DFT results

monoclinic ordered SnS₁.₅Se₀.₅ [Pm]
functional: PBE+D3(BJ)
relative energy vs. P21/m ordering: 1.125 meV/atom

monoclinic ordered Zn₀.₅Cd₀.₅SiO₃ [Cm]
functional: PBE+D3
electron band mass: 0.30 mₑ

CdSnS3 [R32], +4.5% shear strain between [0001] and [11-20]
functional: PBEsol
strain-induced change in total energy: 2.527 meV/atom
shear stress: 0.812 GPa

trigonal InScMn₂O₆ [P-3m1]
functional: LDA
density of states within about 0.2 eV of the Fermi energy: 0.149 states/eV per atom
DOS spin polarization near E_F: -2.43 %
maximum atom-resolved spin moment: 3.688 Bohr magnetons

monoclinic ordered W₀.₇₅Mo₀.₂₅SSe [Pm], uniaxial strain ε = -1.5% along [010]
functional: LDA
directionally averaged hole effective mass (harmonic mean): 0.825 mₑ

zircon-type ZrSiO₄, under biaxial strain of +1.5% in the (100) plane, other dimensions fixed
functional: HSE06@PBE
calculated lowest direct bandgap: 6.989 eV

ordered MoS₀.₅Se₁.₅, isolated sheet, uniaxially strained by +3.2% along a shortest lattice vector
functional: PBEsol
remark: doubtful
ionization energy: 5.38 eV

tetragonal Ti₄TaC₅ [I4/mmm]
functional: PBEsol
calculated band-gap energy: 0.00 eV

antiperovskite Sr₃SnO [Pm-3m], uniaxial strain ε = -3% along [110]
functional: PET-MAD-S 1.6 (machine-learned potential)
remark: without LO-TO splitting
highest-frequency Γ mode without LO–TO splitting: 279 1/cm

cubic ordered Zn₀.₂₅Cd₀.₇₅Se [P-43m]
functional: r2SCAN
mean atomic volume: 27.2 Å³/atom

trigonal ordered Cd₀.₅Zn₀.₅S [P3m1], P3m1-type order, 12% pairs of dissimilar atoms
functional: PBEsol
remark: doubtful: it includes the strain energy of another functional's geometry
E_rel (reference: P3m1 ordering, 25% unlike pairs): -0.032 meV/atom

rhombohedral ordered W₀.₅Mo₀.₅S₂ [R3m], +2.25% isotropic strain within the (0001) plane
functional: GFN1-xTB (tight binding)
directionally averaged hole effective mass (harmonic mean): 0.594 mₑ
strain-induced change in total energy: 11.20 meV/atom
average in-plane normal stress (+ tensile, − compressive): 4.496 GPa

trigonal VNb₂CN₂ [P3m1], cell parameters taken from TiNb₂CN₂
functional: r2SCAN
calculated band-gap energy: 0.00 eV

CsHgSbSe3 [Cmc21]
functional: LDA
calculated band-gap energy: 0.81 eV
experiment: CsHgSbSe3 (orthorhombic): band gap 1.65 eV

tetragonal HfGeTi₂O₈ [P422], external pressure of 20 GPa
functional: PBE
length of lattice vector a: 4.849 Å
c-axis lattice parameter: 4.760 Å
D_calc: 7.043 g/cc
average nearest-neighbor distance: 1.902 Å
distance from hafnium to the closest atom in its first coordination shell: 2.126 Å
largest Hf–ligand distance in the first coordination shell: 2.126 Å

tetragonal TlAsGe₂N₄ [I-4], external pressure of 2 GPa
functional: LDA
calculated band-gap energy: 0.00 eV

AgInCl4 [C2/m]
functional: PET-OMAD-S+D3(BJ) (machine-learned potential)
G_VRH: 10.63 GPa
modulus of elasticity (Hill average): 27.68 GPa
VRH Poisson's ratio: 0.301

Ca2Sb2Te5 [P-3m1]
functional: rev-vdW-DF2
calculated band-gap energy: 0.39 eV

rhombohedral IrCo [R-3m], uniaxial strain ε = +0.8% along [11-20]
functional: PET-OMat-S (machine-learned potential)
remark: not the ground state
mean atomic volume: 13.0 Å³/atom

tetragonal SrMnSbF [P4/nmm], under biaxial strain of +1.5% in the (001) plane, other dimensions fixed
functional: PBEsol
maximum atom-resolved spin moment: 3.580 Bohr magnetons
strain-induced change in total energy: 3.137 meV/atom
average in-plane normal stress (+ tensile, − compressive): 1.754 GPa

orthorhombic CaCoOS [Cmcm]
functional: MACE-MPA-0 (machine-learned potential)
G_VRH: 26.74 GPa
modulus of elasticity (Hill average): 71.86 GPa
VRH Poisson's ratio: 0.343
speed of sound (longitudinal, polycrystalline): 5.463 km s⁻¹
polycrystalline shear wave velocity: 2.668 km s⁻¹
Debye temperature from elastic constants: 352.3 K

tetragonal LiVF₄ [I4₁md], +3.6% isotropic strain within the (100) plane
functional: PBEsol
mean atomic volume: 11.3 Å³/atom

tetragonal ZnCu₂ [I4/mmm]
functional: r2SCAN
E_f: -0.06 eV atom⁻¹

monoclinic ordered Sn₀.₅Ge₀.₅Se₀.₂₅S₀.₅Te₀.₂₅ [Pm], uniaxial strain ε = -0.8% along [001]
functional: LDA
remark: doubtful: the k-points may have missed a band edge, or a crossing of bands
calculated lowest direct bandgap: 0.535 eV